Simulation summary

r2SCAN run on HoNiP [P63/mmc] finished: color coordinate L* = 71, CIELAB a* (+ red, − green) = 9, CIELAB b* = 14, chroma C* = 17
r2SCAN run on Ag₂In₂Ga [C2/m, monoclinic] finished: color coordinate L* = 92, CIELAB a* (+ red, − green) = -1, CIELAB b* = 0.00, chroma C* = 1
r2SCAN run on Sr₃CaMg₄ [P4/mmm, tetragonal] finished: color coordinate L* = 82, CIELAB a* (+ red, − green) = -5, CIELAB b* = 1, chroma C* = 5
r2SCAN run on Cr₄SnGeN₂ [P6̄m2, hexagonal] finished: color coordinate L* = 77, CIELAB a* (+ red, − green) = 2, CIELAB b* = 4, chroma C* = 4
r2SCAN run on Ba2Ni5Ge4 [C2/m] finished: color coordinate L* = 74, CIELAB a* (+ red, − green) = 1, CIELAB b* = 10, chroma C* = 10
r2SCAN run on Ti₄CrRh₃ [P4/mmm, tetragonal] finished: color coordinate L* = 76, CIELAB a* (+ red, − green) = 0.00, CIELAB b* = 0.00, chroma C* = 0.00
r2SCAN run on Heusler Ru₂MnSi [Fm3̄m, cubic] finished: color coordinate L* = 77, CIELAB a* (+ red, − green) = 0.00, CIELAB b* = 0.00, chroma C* = 0.00
r2SCAN run on SrNb4O6 [P4/mmm] finished: color coordinate L* = 72, CIELAB a* (+ red, − green) = -5, CIELAB b* = 14, chroma C* = 14
r2SCAN run on DyGa₃ [Pm3̄m, cubic] finished: color coordinate L* = 87, CIELAB a* (+ red, − green) = -2, CIELAB b* = -1, chroma C* = 2
r2SCAN run on La2Pd3PtAl2 [P3m1] finished: color coordinate L* = 71, CIELAB a* (+ red, − green) = 10, CIELAB b* = 4, chroma C* = 10
r2SCAN run on Ba₂ScO₄ [I4/mmm, tetragonal] finished: color coordinate L* = 35, CIELAB a* (+ red, − green) = 35, CIELAB b* = 10, chroma C* = 36
r2SCAN run on HfTiRuRh [P4mm, tetragonal] finished: color coordinate L* = 74, CIELAB a* (+ red, − green) = -1, CIELAB b* = -2, chroma C* = 2
r2SCAN run on Y₆AlS₄ [Cmcm, orthorhombic] finished: color coordinate L* = 76, CIELAB a* (+ red, − green) = 0.00, CIELAB b* = 16, chroma C* = 16
r2SCAN run on Hf4Rh3Zn [I4/mmm] finished: color coordinate L* = 73, CIELAB a* (+ red, − green) = 4, CIELAB b* = 8, chroma C* = 9
r2SCAN run on LaNiRh [Imma, orthorhombic] finished: color coordinate L* = 78, CIELAB a* (+ red, − green) = 4, CIELAB b* = 1, chroma C* = 4
r2SCAN run on Y12Cu6Sn [Im-3] finished: color coordinate L* = 78, CIELAB a* (+ red, − green) = -1, CIELAB b* = 3, chroma C* = 4
r2SCAN run on Pd₈PtSb₂ [Immm, orthorhombic] finished: color coordinate L* = 82, CIELAB a* (+ red, − green) = 0.00, CIELAB b* = 4, chroma C* = 4
r²SCAN+rVV10 run on Bi₃Se₄ [C2/m, monoclinic] finished: color coordinate L* = 76, CIELAB a* (+ red, − green) = -2, CIELAB b* = -3, chroma C* = 4
r²SCAN+rVV10 run on Sb(SeO₃)₂ [R3, rhombohedral] finished: color coordinate L* = 47, CIELAB a* (+ red, − green) = -2, CIELAB b* = -7, chroma C* = 8
r²SCAN+rVV10 run on Rb₂Po₅ [C2/m, monoclinic] finished: color coordinate L* = 72, CIELAB a* (+ red, − green) = 0.00, CIELAB b* = -2, chroma C* = 2
r2SCAN run on MgZn3Al3 [P63/m] finished: color coordinate L* = 95, CIELAB a* (+ red, − green) = 0.00, CIELAB b* = 0.00, chroma C* = 0.00
r2SCAN run on Y₃Cu₂In₃ [P6̄2m, hexagonal] finished: color coordinate L* = 76, CIELAB a* (+ red, − green) = 5, CIELAB b* = 4, chroma C* = 7
r2SCAN run on BaAu₂Si [Pm, monoclinic] finished: color coordinate L* = 73, CIELAB a* (+ red, − green) = 2, CIELAB b* = 3, chroma C* = 3
r2SCAN run on Li₃Pt₂Ge₂ [R3̄m, rhombohedral] finished: color coordinate L* = 81, CIELAB a* (+ red, − green) = -2, CIELAB b* = 10, chroma C* = 10
r2SCAN run on SrMg6Ag2 [P4/mmm] finished: color coordinate L* = 92, CIELAB a* (+ red, − green) = 0.00, CIELAB b* = -2, chroma C* = 2
r2SCAN run on YZnAl2 [Cmcm] finished: color coordinate L* = 78, CIELAB a* (+ red, − green) = 3, CIELAB b* = -4, chroma C* = 5
r2SCAN run on Sr₂PtAuIn₄ [Amm2, orthorhombic] finished: color coordinate L* = 78, CIELAB a* (+ red, − green) = -2, CIELAB b* = -3, chroma C* = 4
r²SCAN+rVV10 run on Cu2AlGeTe4 [I-42m] finished: color coordinate L* = 60, CIELAB a* (+ red, − green) = 1, CIELAB b* = -7, chroma C* = 7
r2SCAN run on Y₂InGa₃ [Fmmm, orthorhombic] finished: color coordinate L* = 75, CIELAB a* (+ red, − green) = -1, CIELAB b* = 3, chroma C* = 3
r2SCAN run on Pt₄SnGe [C2/c, monoclinic] finished: color coordinate L* = 80, CIELAB a* (+ red, − green) = -1, CIELAB b* = 4, chroma C* = 4
r2SCAN run on Mg4IrAg [C2/m] finished: color coordinate L* = 79, CIELAB a* (+ red, − green) = 3, CIELAB b* = -1, chroma C* = 3
r2SCAN run on Mg₃PdAu₄ [P4/mmm, tetragonal] finished: color coordinate L* = 87, CIELAB a* (+ red, − green) = 3, CIELAB b* = 3, chroma C* = 4